| Crystal | Space group | System | Theory | Remark | Net magnetic moment [μB/atom] |
|---|---|---|---|---|---|
| tetragonal CrTaC2 (110) | P4/mmm | 4.3 Å thick | HISS | doubtful | 0.72 |